| Crystal | Case | Method | Remark | log10 of the reaction rate per free site (s⁻¹) from the gas phase at 1 Torr and 200 °C | log10 of the reaction rate per free site (s⁻¹) from the gas phase at 1 Torr and 300 °C | log10 of the reaction rate per free site (s⁻¹) from the gas phase at 1 Torr and 400 °C | Decadic logarithm of the unimolecular rate constant (s⁻¹) for reaction of the adsorbed complex at 100 °C | Decadic logarithm of the unimolecular rate constant (s⁻¹) for reaction of the adsorbed complex at 200 °C | Decadic logarithm of the unimolecular rate constant (s⁻¹) for reaction of the adsorbed complex at 300 °C |
|---|---|---|---|---|---|---|---|---|---|
| low-cristobalite SiO₂(101) carrying 4.9 single (Q³) SiOH groups per 100 Å² | reaction O-AlMe(OH)* + H2O → O-Al(OH)2* + CH4 (co-reactant's ligand exchange; following O-H* + AlMe3 → O-AlMe2* + CH4 and then O-AlMe2* + H2O → O-AlMe(OH)* + CH4; the grafted Al is bonded to one O and one OH of the surface), cell area 1.63 nm² | transition-state theory on RPBE//r2SCAN+rVV10 | r2SCAN+rVV10 missed its lab check on barriers | -4.5 | -3.5 | -2.7 | -3.8 | -0.3 | 1.9 |